Computed values

| formula | symmetry | theory | V-site bond distance averaged over the first neighbor shell [Å] |
|---|---|---|---|
| ZrV2IrSi4 | Pm | PBEsol | 2.805 |
| V2O5 (vanadia) | Cm | r2SCAN | 1.976 |